Simulation summary

* VSi₂C₃ (#156), lattice parameters set to MoSi₂C₃ values: DFT-PBEsol (remark: doubtful: the average over energy may be far from the value at the Fermi level itself, and can even change the other way) density of states N(E) averaged over approximately E_F ± 0.4 eV 0.295 states/eV per atom
* TaW₂MoS₈ (#25), under uniaxial strain of -2% in the [100] direction: rev-vdW-DF2 density of states N(E) averaged over approximately E_F ± 0.4 eV 0.279 states/eV per atom, E_strained − E_unstrained 5.245 meV/atom, σ_uniaxial (tensile > 0) -4.572 GPa
* Li2MnTa3O8 (R3m), +3% uniaxial strain along [0001], other dimensions held: DFT-PBE density of states N(E) averaged over approximately E_F ± 0.4 eV 0.300 states/eV per atom, spin polarisation of the electronic states near the Fermi level 3.67 %, maximum site-projected spin moment 4.417 μ_B, E_strained − E_unstrained 4.801 meV/atom, σ_uniaxial (tensile > 0) 4.109 GPa
* MnAu (#221), under uniaxial strain of +0.5% in the [001] direction: DFT-r2SCAN density of states N(E) averaged over approximately E_F ± 0.4 eV 0.375 states/eV per atom, maximum site-projected spin moment 4.159 μ_B [observed: unstrained MnAu (distorted CsCl type, P4/mmm): ordered moment 3.5 μB (for Mn)]
* MnFe₂Pd₄Ni₅ (#25), (001) plane strained biaxially by -1%: DFT-PBE density of states N(E) averaged over approximately E_F ± 0.4 eV 0.761 states/eV per atom, spin polarisation of the electronic states near the Fermi level -46.55 %, maximum site-projected spin moment 3.601 μ_B
* LaTe2 (P63/mmc): r2SCAN+D3(BJ) (remark: doubtful) density of states N(E) averaged over approximately E_F ± 0.4 eV 0.621 states/eV per atom
* NiO, sheet: DFT-PBEsol density of states N(E) averaged over approximately E_F ± 0.4 eV 0.894 states/eV per atom, spin polarisation of the electronic states near the Fermi level -39.26 %, maximum site-projected spin moment 0.818 μ_B
* Mo₃ReS₈ (#44), +2% biaxial (001) strain at constant perpendicular cell length: PBE+D3(BJ) density of states N(E) averaged over approximately E_F ± 0.4 eV 0.259 states/eV per atom, E_strained − E_unstrained 5.108 meV/atom, average in-plane stress (tensile positive) 2.391 GPa